Ru₅Co₂Ni₅ (No. 12)
functional: r2SCAN
net magnetic moment μ: 0.62 μB per atom